DFT results

2H-WSe$_{2}$ (space group P63/mmc) with Te replacing 2.08% of the Se atoms (6.7×10²⁰ cm⁻³), layered crystal in bulk form, neutral dopant superlattice, r2SCAN+rVV10 cell parameters of the undoped host, SOC excluded by TASK on r²SCAN+rVV10 geometries (remark: not checked against measurements) -> rms electron–defect scattering matrix element of the dopant multiplied by supercell volume Ω, for q = 0.64 Å⁻¹ at 0.01 eV from the conduction band edge 14 eV Å³
substitutionally S-doped InAlP$_{2}$ (P-4m2, 1.56% of P sites, 3.4×10²⁰ cm⁻³), chemically ordered alloy, periodic neutral impurities, r2SCAN lattice of the undoped host, spin-orbit coupling neglected by r²SCAN (remark: not checked against measurements) -> rms electron–defect scattering matrix element of the dopant multiplied by supercell volume Ω, for q = 1.11 Å⁻¹ at 0.14 eV from the conduction band edge 98 eV Å³
heavily Cl-doped α-Ga$_{2}$O$_{3}$ (R-3c), [Cl] = 6.5×10²⁰ cm⁻³ (1.04% of O sites), periodic charge-neutral doping, pristine r2SCAN lattice constants, SOC not included by TASK on r²SCAN geometries (remark: not checked against measurements) -> rms electron–defect scattering matrix element of the dopant multiplied by supercell volume Ω, for q = 0.59 Å⁻¹ at 1.04 eV from the conduction band edge 31 eV Å³
InGaZnO4 (R3m) with S on 2.78% of the O sites (1.4×10²¹ cm⁻³), crystal with Ga and Zn in separate layers, periodic array of neutral dopants, site beside 1 Ga and 3 Zn, at the undoped r2SCAN lattice, site symmetry m, no spin-orbit coupling by LAK on r²SCAN geometries (remark: not checked against measurements; another form is close in energy, and other methods may prefer it) -> rms electron–defect scattering matrix element of the dopant multiplied by supercell volume Ω, for q = 0.73 Å⁻¹ at 1.51 eV from the conduction band edge 22 eV Å³
AlN (space group P63mc) with 1.39% O occupancy of the N sites (6.7×10²⁰ O atoms per cm³), periodic charge-neutral doping, pristine r2SCAN lattice constants, SOC not included by r²SCAN (remark: not checked against measurements) -> rms electron–defect scattering matrix element of the dopant multiplied by supercell volume Ω, for q = 0.42 Å⁻¹ at 0.50 eV from the conduction band edge 250 eV Å³
bulk BP (F-43m) in which 1.56% of the phosphorus sites are occupied by oxygen (impurity density 6.7×10²⁰ cm⁻³), neutral dopant in a 3m configuration, repeated periodically, cell clamped at the dopant-free r2SCAN lattice, SO coupling ignored by LAK on r²SCAN geometries (remark: not checked against measurements) -> rms electron–defect scattering matrix element of the dopant multiplied by supercell volume Ω, for q = 0.69 Å⁻¹ at 0.04 eV from the conduction band edge 100 eV Å³
heavily bismuth-doped GaN (P63mc, 2.78% of the nitrogen replaced, 1.2×10²¹ dopant atoms/cm³), periodic charge-neutral doping, pristine r2SCAN lattice constants, SOC not included by r²SCAN (remark: not checked against measurements) -> rms electron–defect scattering matrix element of the dopant multiplied by supercell volume Ω, for q = 0.61 Å⁻¹ at 1.21 eV from the conduction band edge 70 eV Å³
tellurium-doped GaAlAs$_{2}$ (P-4m2) containing 3.4×10²⁰ cm⁻³ of substitutional Te_As (1.56% of that sublattice), chemically ordered alloy, periodic neutral impurities, r2SCAN lattice of the undoped host, spin-orbit coupling neglected by LAK on r²SCAN geometries (remark: not checked against measurements) -> rms electron–defect scattering matrix element of the dopant multiplied by supercell volume Ω, for q = 1.11 Å⁻¹ at 0.00 eV from the conduction band edge 13 eV Å³